First-principles data

According to GGA-PBEsol, Pt substituting for Ir in fcc Ir (Fm-3m) (1 in 27) has a DOS within ~0.4 eV of EF of 0.903 states/eV per atom.
According to GGA-PBEsol, the point defect Ge_P in rock salt ScP (Fm-3m) (1-in-16 replacement) has a unit cell dimension a of 5.265 Å, a mean dopant–neighbour distance over the 6 closest atoms of 2.682 Å and a change in average atomic volume of 0.660 %.
At the HSE level, a sheet of GeSb2Te4 (R3m) (1 layer) (remark: doubtful) shows a VBM depth below vacuum of 4.69 eV.
At the GGA-PBEsol level, the (11-20) facet of CoNiSbI (P3m1) (3.9 Å slab) shows a DOS within ~0.2 eV of EF of 0.950 states/eV per atom.
According to GGA-PBEsol, the neutral point defect V_Si (site 4 of 4) in ordered W0.25Mo0.75Si2 (C2/m) (pure-element reservoirs, 36-atom supercell) has a defect formation enthalpy ΔHf of 3.19 eV.
At the HSE06@PBE level, a sheet of BiSbS3 (P21/m) (1 layer) shows a VBM depth below vacuum of 6.27 eV.
At the GGA-PBEsol level, the (100) facet of Cu2Sb-type MnAlGe (7.7 Å slab) shows a net magnetization of 0.81 μ_B/atom.
According to GGA-PBEsol, a neutral F interstitial in Mg4PbP2As2 (P4/mmm) (36-atom cell, from the pure elements) has a defect formation enthalpy ΔHf of -2.72 eV.